Ca2GaNbO6 (space group P21/c) | r²SCAN | net moment: 0.00 μB per atom
Ag2CuO4 (space group No. 88) | r2SCAN+U+rVV10 | volume: 11.5 Å³ per atom
Mg2Ti3N2 (space group No. 166) | r²SCAN | bulk modulus: 108 GPa
MnFe4Hg (space group No. 129) | r²SCAN | density: 9.53 g/cm³ | energy above competing phases: 65 meV/atom | cohesive energy: 3.66 eV/atom | states at Fermi level: 0.60 per eV per atom